Calculated properties

orthorhombic CuPSe (space group Pnma, no. 62) was studied in r²SCAN+rVV10, where its E_form equals -0.18 eV per atom.
tetragonal CdCe2Sb4 (space group P-4m2, no. 115) was studied in r²SCAN+rVV10, where its E_form equals -0.85 eV per atom.
tetragonal Rb2TeCl4 (space group I4/mmm, no. 139) was studied in r²SCAN+rVV10, where its E_form equals -1.61 eV per atom.
Ti6AlSb (space group Pm-3) was studied in DFT-r2SCAN, where its E_form equals -0.34 eV per atom.